Computed values

crystal; space group; case; theory; remark; result
trigonal LaGeTeO6; P312; -; SOGGA11; doubtful: the average over energy may be far from the value at the Fermi level itself, and can even change the other way; density of states within about 0.2 eV of the Fermi level 0.542 states/eV per atom
tetragonal Ni5Co; P4/mmm; under biaxial strain of +0.5% in the (001) plane; DFT-r2SCAN; -; "density of states within about 0.2 eV of the Fermi level 1.095 states/eV per atom; spin polarisation near the Fermi level -76.55 %; largest spin moment on one atom 1.949 μB; energy relative to the unstrained cell 0.406 meV/atom; mean in-plane stress, positive in tension 1.478 GPa"
Ta2Nb2VC5; R3m; +1.5% biaxial strain in the (0001) plane, other dimensions held; DFT-PBEsol; -; "density of states within about 0.2 eV of the Fermi level 0.390 states/eV per atom; mean in-plane stress, positive in tension 10.64 GPa"
Hg4SnSe2Te3; Imm2; -; DFT-PBEsol; -; density of states within about 0.2 eV of the Fermi level 0.318 states/eV per atom
monoclinic PtSnS2Te2; P2/m; +2.4% (001) biaxial strain, out-of-plane dimension fixed; DFT (LDA); -; "density of states within about 0.2 eV of the Fermi level 0.259 states/eV per atom; energy relative to the unstrained cell 9.499 meV/atom; mean in-plane stress, positive in tension 2.645 GPa"
In3As2Sb; Immm; +2% biaxial strain in the (001) plane; HISS; -; "density of states within about 0.2 eV of the Fermi level 0.476 states/eV per atom; energy relative to the unstrained cell 6.397 meV/atom; mean in-plane stress, positive in tension 1.845 GPa"
Zr2Hf2C3N; R-3m; on the lattice of Zr2Ti2C3N; DFT-r2SCAN; -; density of states within about 0.2 eV of the Fermi level 0.136 states/eV per atom
tetragonal ZnNiFe2N; P4/mmm; -; DFT-PBEsol; -; "density of states within about 0.2 eV of the Fermi level 0.753 states/eV per atom; spin polarisation near the Fermi level -21.17 %; shear modulus (Hill average) 95.20 GPa; Young's modulus (Hill average) 246.1 GPa; elastic constant C11 379.6 GPa; elastic constant C12 85.63 GPa"
orthorhombic PdPtCoFe; Pmmm; -; DFT-PBEsol; -; "density of states within about 0.2 eV of the Fermi level 0.749 states/eV per atom; mean Fermi velocity 3.495 10⁵ m/s; spin polarisation near the Fermi level -51.88 %; largest spin moment on one atom 2.985 μB; orbital moment of the most magnetic element 0.060 μB"
tetragonal ordered Mg0.25Zn0.75Pd; P4/mmm; -; DFT-HSE06; -; density of states within about 0.2 eV of the Fermi level 0.188 states/eV per atom
rhombohedral Cu3Co2Mo3; R32; using the Mo3Ir2Cu3 cell parameters; r²SCAN+rVV10; -; "density of states within about 0.2 eV of the Fermi level 0.617 states/eV per atom; spin polarisation near the Fermi level -16.99 %; largest spin moment on one atom 1.455 μB"
tetragonal Cd4Co3Fe; P4/mmm; -; PBEsol+SOC; -; "density of states within about 0.2 eV of the Fermi level 1.600 states/eV per atom; largest spin moment on one atom 2.593 μB; largest orbital moment on one atom, in size 0.118 μB"